DFT-r2SCAN gives HoCoGa5 (space group P4/mmm) a bulk modulus K of 99 GPa.